Computed values

* oxygen-deficient Sc-doped rutile TiO2 (2 Ti-site Sc and 1 O vacancy in 8 f.u.), lowest-energy config. found, (101) film strained to match SnO2, s.g. P1, ideal rutile axes, monodomain, 0 K, const. strain: r2SCAN+rVV10 with PBEsol's Born charges and ε∞ (remark: this method missed its lab check; undoped rutile TiO2 comes out much too soft) lowest principal static dielectric constant 17.3, median eigenvalue of the static permittivity tensor ε_s 39.8, static relative permittivity ε_r (maximum principal value) 96.2
* perovskite BaTiO3 containing 1 Ba vacancy and 2 interstitial H per 8 formula units, lowest-energy config. found, stress = 0, SG P1, pseudocubic a ≤ b ≤ c, single domain, 0 K, const. strain: r2SCAN+rVV10 with PBEsol's Born charges and ε∞ (remark: this method missed its lab check; the cell is polar, so this may be a frozen ferroelectric's response) lowest principal static dielectric constant 24.3, median eigenvalue of the static permittivity tensor ε_s 32.5, static relative permittivity ε_r (maximum principal value) 107